With r2SCAN, we obtain for NbFeAs [F-43m] a shortest Fe–As bond length of 2.45 Å and a shortest Nb–Fe bond length of 2.45 Å. Calculations on RbNpSn2Br8 [P2/m, monoclinic] with r2SCAN+rVV10 yield a shortest Np–Br bond length of 2.89 Å, a shortest Sn–Br bond length of 2.89 Å and a shortest Rb–Br bond length of 3.28 Å. With r2SCAN, we obtain for CaFeIn5 [P4/mmm] a shortest Fe–In bond length of 2.77 Å, a minimum In–In interatomic distance of 2.98 Å and a shortest Ca–In bond length of 3.28 Å. Calculations on Ag4AuSb [Pm] with r2SCAN yield a minimum Ag–Ag interatomic distance of 2.87 Å, a shortest Ag–Au bond length of 2.90 Å and a shortest Ag–Sb bond length of 2.98 Å. With r2SCAN, we obtain for Pb2PaZrO8 [Cmmm] a shortest Zr–O bond length of 2.11 Å, a shortest Pa–O bond length of 2.17 Å and a shortest Pb–O bond length of 2.21 Å. Calculations on CaLa2MgIr [P4/mmm, tetragonal] with r2SCAN yield a shortest Mg–Ir bond length of 2.68 Å, a shortest La–Ir bond length of 2.79 Å and a shortest Ca–La bond length of 3.87 Å. Calculations on CuCoTe6 [R-3] with r2SCAN yield a shortest Co–Te bond length of 2.54 Å and a shortest Cu–Te bond length of 2.72 Å. With r2SCAN, we obtain for La8InAl2 [Immm, orthorhombic] a minimum La–La interatomic distance of 2.96 Å, a shortest La–Al bond length of 3.29 Å and a shortest La–In bond length of 3.43 Å. Calculations on Na2Mo4O13 [P-1, triclinic] with r2SCAN yield a shortest Mo–O bond length of 1.72 Å and a shortest Na–O bond length of 2.33 Å. Calculations on C10H22MgN4O16P4 [P-1, triclinic] with r2SCAN+rVV10 yield a shortest Mg–O bond length of 2.02 Å. Calculations on V12MnGe3 [Pmmm] with r2SCAN yield a minimum V–V interatomic distance of 2.23 Å, a shortest V–Mn bond length of 2.59 Å and a shortest V–Ge bond length of 2.62 Å. With r2SCAN, we obtain for Ca11InP9 [Iba2, orthorhombic] a minimum P–P interatomic distance of 2.25 Å, a shortest In–P bond length of 2.61 Å and a shortest Ca–P bond length of 2.74 Å. With r2SCAN, we obtain for La6Au2Al [Immm, orthorhombic] a minimum Au–Au interatomic distance of 2.97 Å, a shortest La–Au bond length of 2.99 Å and a shortest La–Al bond length of 3.31 Å. With r2SCAN+rVV10, we obtain for Rb2PuSbTe4 [P2/m, monoclinic] a shortest Sb–Te bond length of 3.11 Å, a shortest Pu–Te bond length of 3.15 Å and a shortest Rb–Te bond length of 3.62 Å. With r2SCAN+U, we obtain for Na2VO(SO4)2 [P212121, orthorhombic] a shortest S–O bond length of 1.45 Å, a shortest V–O bond length of 1.60 Å and a shortest Na–O bond length of 2.32 Å. With r2SCAN, we obtain for Yb2Ru3RhSi4 [P-4m2, tetragonal] a shortest Ru–Si bond length of 2.36 Å, a shortest Rh–Si bond length of 2.37 Å and a shortest Yb–Ru bond length of 3.16 Å.